DFT results

PBEsol+SOC run on tetragonal Zn₂SnSe₄ (P4̄2m), neutral Zn vacancy (VZn), 28-site supercell finished: total spin moment ms of the cell = 1.982 Bohr magnetons, maximum atom-resolved spin moment = 0.267 Bohr magnetons, maximum absolute local orbital moment = 0.013 Bohr magnetons
PBEsol run on hexagonal Ta₂Mo₅C₃N₄ (P6̄m2), B replacing C (BC) (next to 3 Mo and 3 Ta), B doping level: 16.7% finished: electronic DOS in a window of about ±0.4 eV centered on the Fermi energy = 0.450 states/eV per atom